When AcMg3Zn2 in P6/mmm is calculated with DFT (r2SCAN), the volume is 24 Å³/atom.
We ran r²SCAN+rVV10 on CsCeCdTe3 in Cmcm and found that its volume is 39 Å³/atom.
When AlZr6N4 in P63/mmc is calculated with DFT (r2SCAN), the volume is 15 Å³/atom.
We ran PBE0 on AuGe<sub>2</sub>O<sub>48</sub>Si<sub>21</sub> in C2 and found that its volume is 13 Å³/atom.